First-principles data

crystal, system, functional, remark, energy of the uncleaved crystal above the bulk monoclinic phase (space group P21/c) [meV per cation]
"substrate-free Hf₀.₅Zr₀.₅O₂ film 8 cation layers thick, cut parallel to the (100) plane of the tetragonal P42/nmc crystal", "indexed using lattice parameters 3.6, 3.6 and 5.2 Å, Hf planes alternating with Zr planes, 1 O-to-NH exchange(s) per 37 Å² on each of the two surfaces", r2SCAN+rVV10, not checked against measurements, 94.5
"substrate-free ZrO₂ film 4 cation layers thick, cut parallel to the (110) plane of the tetragonal P42/nmc crystal", "indices referred to a 3.6 × 3.6 × 5.2 Å cell, in-plane lattice parameters optimized, as-cut areas used, clean surfaces, symmetry-constrained", r2SCAN+rVV10, not checked against measurements, 60.9
a free-standing (100) film of 6 cation layers cut from polar orthorhombic (Pca21) HfO2, "polar axis c, in-plane lattice relaxed, with areas as cut, bare", r2SCAN on r2SCAN+rVV10 geometries, not checked against measurements, 61.7